Simulation summary

w-aluminum nitride, molybdenum substitutional on aluminum, charge -1, spin 2, about C1 symmetry, nucleus: Al with 4 N at 1.86 to 1.91 Å, 3.13 Å from the atom with the most spin
functional: DFT-HSE06
remark: the isotropic part lacks core polarization
²⁷Al principal hyperfine constant Aii (smallest in magnitude): 5.04 MHz
intermediate-magnitude principal component of A(²⁷Al): 5.62 MHz
principal ²⁷Al hyperfine coupling of largest magnitude: 6.67 MHz

theta-alumina, silicon substitutional on aluminum complexed with a silicon substitutional on aluminum, charge -1, spin 1/2, on the Al site with 4 O at a mean 1.77 Å and the Al site with 6 O at a mean 1.93 Å, about Cs symmetry, nucleus: Al with 6 O at 1.82 to 2.05 Å, 4.78 Å from the atom with the most spin
functional: DFT-HSE06
remark: this charge is never the stable one; the isotropic part lacks core polarization
²⁷Al principal hyperfine constant Aii (smallest in magnitude): 33.3 MHz
intermediate-magnitude principal component of A(²⁷Al): 33.4 MHz
principal ²⁷Al hyperfine coupling of largest magnitude: 38.7 MHz